DFT results

formula & space group & system & functional & remark & result \\
\hline
monoclinic GeSiO4 & No. 4 & (001) slab, t_film = 14.1 Å & DFT-PBEsol & - & E_vac − E_VBM 8.1 eV \\
orthorhombic GeCu2O4 & No. 70 & germanium-site indium (InGe), 1 of 4 replaced & PET-OMat-S (machine-learned potential) & - & substitutional energy 1.2 eV \\
monoclinic NbAlO4 & - & (100) slab, t_film = 17.5 Å & DFT-PBE & - & E_vac − E_VBM 7.6 eV \\
Hf3TiO8 & Immm & - & DFT-PBEsol & - & formation enthalpy -3.5 eV atom⁻¹ \\
orthorhombic Ga2InSc2Y2N7 & No. 44 & - & DFT (r2SCAN) & - & highest Gamma-point phonon wavenumber of the calculated cell 665.2 1/cm \\
tetragonal AlIn2As3 & No. 119 & (100) slab, t_film = 4.2 Å & DFT-PBE & doubtful: it includes the strain energy of another functional's geometry & surface formation energy 0.4 J/m2 \\
trigonal TaHfS3Se & No. 156 & neutral hydrogen interstitial (H(i)), 24-atom simulation cell, with respect to the elemental phases & DFT (r2SCAN) & doubtful: it includes the strain energy of another functional's geometry & formation enthalpy 0.4 eV \\
CrOCl & Pmmn & sheet, 3 layers & rVV10 & - & E_vac − E_VBM 5.9 eV \\
rhombohedral Ti2NiMnO6 & No. 146 & neutral manganese-on-nickel antisite (MnNi), 40 atoms per supercell & DFT (LDA) & - & net spin magnetization integrated over the cell 9 μ_B; largest single-site spin moment (m_max) 4.144 μ_B \\
FeSi-type MnSi & - & (001) slab, t_film = 4.5 Å & DFT-PBE & - & average distance from each atom to its closest neighbor 2.363 Å; slab thickness d between the centres of the outermost atoms 3.043 Å; shortest interatomic distance 2.332 Å \\
orthorhombic Ga3PAsSb & No. 44 & (100) slab, t_film = 8.2 Å & DFT-PBEsol & - & CBM depth below vacuum 4.0 eV \\
rhombohedral Ti4C3 & No. 166 & - & optB88-vdW & - & mean density of states in a window of roughly ±0.4 eV centred on EF 0.616 states/eV per atom \\
monoclinic Ga5InTe6 & No. 8 & - & PBE+D3(BJ) & - & mean layer spacing 7.416 Å \\
hexagonal AlInO3 & No. 194 & (10-10) slab, t_film = 8.5 Å & r2SCAN+rVV10 & - & CBM depth below vacuum 4.0 eV \\
rhombohedral NiFeAs4 & No. 166 & (11-20) slab, t_film = 4.1 Å & rSCAN & doubtful: it includes the strain energy of another functional's geometry & surface formation energy 0.5 J/m2 \\
rock-salt TiN & - & titanium-site manganese (MnTi), 1 of 16 replaced & DFT-PBEsol & - & a 4.202 Å; average of the 6 shortest interatomic distances from the doping site 2.097 Å; lattice volume change on a per-atom basis -0.310 % \\